Task: estimate the DFT-r2SCAN result for Al2(HPO3)3·4H2O (space group P21).
Answer: b-axis hole effective mass 12 mₑ and hole mass 2° off [101] 12 mₑ

Q: What does r²SCAN+rVV10 give for C10H18BrNO4S (space group P2_1)?
A: The b-axis hole effective mass is 2.9 mₑ and the hole effective mass along the a axis is 31 mₑ.

Q: What does r²SCAN+rVV10 give for C11H9CuN2O6P (space group P-1)?
A: The hole mass 17° off [111] is 35 mₑ.

Task: estimate the DFT-r2SCAN result for Rb2PtCl2F4 (space group I4/mmm).
Answer: mh (∥ ab) 3.8 mₑ and hole eff. mass (c direction) 2.3 mₑ

Q: What does r²SCAN+U give for CoTi(SO4)3 (space group Cc)?
A: The hole mass 2° off [10−1] is 40 mₑ, the b-axis hole effective mass is 41 mₑ and the hole effective mass at 20° from the c* axis is 49 mₑ.

Task: estimate the r²SCAN+rVV10 result for K2PtICl3 (space group Amm2).
Answer: hole effective mass along the a axis 0.63 mₑ and hole eff. mass (c direction) 22 mₑ

Q: What does r²SCAN+rVV10 give for SbAsSe3 (space group Pnma)?
A: The b-axis hole effective mass is 0.77 mₑ, the hole eff. mass (c direction) is 0.77 mₑ and the hole effective mass along the a axis is 0.80 mₑ.

Q: What does DFT-r2SCAN give for K5ScO4 (space group Pmmn)?
A: The hole effective mass along the a axis is 5.5 mₑ, the hole eff. mass (c direction) is 6.4 mₑ and the b-axis hole effective mass is 13 mₑ.

Task: estimate the r²SCAN+rVV10 result for ScInS3 (space group Cmc2_1).
Answer: b-axis hole effective mass 0.35 mₑ, hole eff. mass (c direction) 1.5 mₑ and hole effective mass along the a axis 1.5 mₑ

Q: What does DFT-r2SCAN give for Pr3GdAl4O12 (space group R32)?
A: The mh (∥ ab) is 2.1 mₑ and the hole eff. mass (c direction) is 1.9 mₑ.

Task: estimate the r²SCAN+rVV10 result for Bi4As2S3 (space group P-3m1).
Answer: mh (∥ ab) 0.29 mₑ and hole eff. mass (c direction) 3.5 mₑ

Q: What does r²SCAN+rVV10 give for SrCaMgSbP (space group Cmc21)?
A: The hole effective mass along the a axis is 0.26 mₑ, the b-axis hole effective mass is 1.9 mₑ and the hole eff. mass (c direction) is 2.3 mₑ.

Task: estimate the DFT-r2SCAN result for CaScF5 (space group C2/c).
Answer: hole effective mass mh* at 5° from the (100) normal 5.0 mₑ, b-axis hole effective mass 7.0 mₑ and effective mass of holes at 5° to the c-axis 22 mₑ

Task: estimate the r²SCAN+U+rVV10 result for GaV2Cl6 (space group C2/m).
Answer: b-axis hole effective mass 1.5 mₑ and hole effective mass along the a axis 46 mₑ

Task: estimate the r²SCAN+U result for Sr2FeAuO6 (space group C2/m).
Answer: b-axis hole effective mass 1.9 mₑ, hole effective mass perpendicular to the ab plane 2.1 mₑ and hole effective mass along the a axis 3.0 mₑ

Task: estimate the DFT-r2SCAN result for Sb2O5 (space group Cmcm).
Answer: hole eff. mass (c direction) 0.55 mₑ and hole effective mass along the a axis 44 mₑ

Task: estimate the r²SCAN+rVV10 result for CaBiS2Cl (space group C2/m).
Answer: hole effective mass mh* at 2° from the (100) normal 1.4 mₑ, b-axis hole effective mass 1.4 mₑ and effective mass of holes at 2° to the c-axis 12 mₑ

Task: estimate the DFT-r2SCAN result for LaAcH6 (space group R-3m).
Answer: mh (∥ ab) 0.30 mₑ and hole eff. mass (c direction) 0.31 mₑ

Task: estimate the r²SCAN+rVV10 result for Pu2SeS2 (space group Immm).
Answer: hole eff. mass (c direction) 18 mₑ and b-axis hole effective mass 45 mₑ

Task: estimate the r²SCAN+rVV10 result for C10H14O2 (space group P21/c).
Answer: hole effective mass at 13° from the c* axis 2.7 mₑ and b-axis hole effective mass 44 mₑ

Task: estimate the r²SCAN+rVV10 result for RbCuTe (space group P-6m2).
Answer: mh (∥ ab) 0.29 mₑ and hole eff. mass (c direction) 7.6 mₑ

Q: What does DFT-r2SCAN give for Li3PaSn2Se6 (space group C2/m)?
A: The mh* (7° from a) is 0.25 mₑ, the b-axis hole effective mass is 0.70 mₑ and the hole effective mass at 7° from the c* axis is 1.9 mₑ.

Task: estimate the r²SCAN+rVV10 result for C17H16BrNO (space group P2_1).
Answer: b-axis hole effective mass 3.2 mₑ and mh* (2° from a) 18 mₑ

Q: What does DFT-r2SCAN give for CeHg2F8 (space group I-42m)?
A: The mh (∥ ab) is 3.2 mₑ and the hole eff. mass (c direction) is 8.2 mₑ.

Q: What does r²SCAN+rVV10 give for C5H8O4 (space group C2/c)?
A: The [10−1] hole mass is 1.0 mₑ, the b-axis hole effective mass is 6.3 mₑ and the hole mass 19° off [101] is 42 mₑ.

Task: estimate the DFT-r2SCAN result for SmTbS3 (space group Pnma).
Answer: hole effective mass along the a axis 0.71 mₑ, hole eff. mass (c direction) 0.98 mₑ and b-axis hole effective mass 1.1 mₑ

Task: estimate the DFT-r2SCAN result for Nb2Ru3Ge2 (space group R3m).
Answer: mh (∥ ab) 0.45 mₑ and hole eff. mass (c direction) 2.1 mₑ

Q: What does r²SCAN+rVV10 give for C20H8F6O6 (space group P-1)?
A: The hole mass 22° off [110] is 0.98 mₑ and the [1−10] hole mass is 2.8 mₑ.

Task: estimate the r²SCAN+rVV10 result for RaSeS2 (space group P-42_1m).
Answer: mh (∥ ab) 1.6 mₑ and hole eff. mass (c direction) 1.4 mₑ

Q: What does r²SCAN+rVV10 give for Rb2NaMgCl5 (space group Cmc2_1)?
A: The hole effective mass along the a axis is 1.4 mₑ.

Q: What does r²SCAN+rVV10 give for CsHgAsS3 (space group P2_1/c)?
A: The effective mass of holes at 2° to the c-axis is 1.4 mₑ, the b-axis hole effective mass is 5.5 mₑ and the hole effective mass mh* at 2° from the (100) normal is 8.6 mₑ.

Task: estimate the r²SCAN+U result for ZnMoF6 (space group R-3).
Answer: mh (∥ ab) 7.2 mₑ and hole eff. mass (c direction) 10 mₑ